DFT results

tetragonal Cs2PdHgBr6 (space group I4/mmm), -1% [100] uniaxial strain; PET-OMat-S (machine-learned potential); strain energy: 0.089 meV atom⁻¹; applied uniaxial stress (σ > 0 for tension): -0.062 GPa
monoclinic Pt3Ag7 (space group C2/m), under biaxial strain of +1.5% in the (001) plane; PET-OMAD-S (machine-learned potential); strain energy: 3.890 meV atom⁻¹; average in-plane stress (tensile positive): 2.600 GPa
RbTaP2O8 (space group C2/m), +1.5% uniaxial strain along [001], other dimensions held; PET-MAD-S 1.6 (machine-learned potential); strain energy: 0.355 meV atom⁻¹; applied uniaxial stress (σ > 0 for tension): 0.468 GPa
hexagonal SrAg4Zn (space group P-6m2), under biaxial strain of +1% in the (0001) plane; optB88-vdW; strain energy: 1.112 meV atom⁻¹; average in-plane stress (tensile positive): 0.870 GPa
tetragonal CsSn2Br5 (space group I4/mcm), +1.5% [110] uniaxial strain; r2SCAN meta-GGA; strain energy: 0.513 meV atom⁻¹; applied uniaxial stress (σ > 0 for tension): 0.327 GPa
tetragonal CrCo3 (space group I4/mmm), under biaxial strain of -1% in the (001) plane; MEAM (force field); strain energy: 1.544 meV atom⁻¹; average in-plane stress (tensile positive): -2.247 GPa
KNaSr2Cl6 (space group R3), -0.8% biaxial strain in the (10-10) plane; PET-OMAD-S (machine-learned potential); strain energy: 0.283 meV atom⁻¹; average in-plane stress (tensile positive): -0.198 GPa
orthorhombic V11Co (space group Immm), -2.4% [001] uniaxial strain; PET-OMat-S (machine-learned potential); strain energy: 1.492 meV atom⁻¹; applied uniaxial stress (σ > 0 for tension): -1.629 GPa
orthorhombic NiAgCu6 (space group Pmm2), (010) plane strained biaxially by +2%, remaining dimensions unchanged; EAM (force field); strain energy: 7.918 meV atom⁻¹; average in-plane stress (tensile positive): 4.690 GPa
SiCl3 (space group R-3), +2.25% shear strain between [1-100] and [11-20]; rev-vdW-DF2; strain energy: 0.313 meV atom⁻¹; shear stress τ: 0.151 GPa
triclinic C4H5NO4S (space group P-1), under biaxial strain of -1% in the (100) plane; PET-MAD-S 1.6+D3(BJ) (machine-learned potential); strain energy: 0.117 meV atom⁻¹; average in-plane stress (tensile positive): -0.176 GPa
Hg3Zn2Se5 (space group Cm), +3% uniaxial strain along [100]; PET-MAD-S 1.6 (machine-learned potential); strain energy: 5.513 meV atom⁻¹; applied uniaxial stress (σ > 0 for tension): 2.115 GPa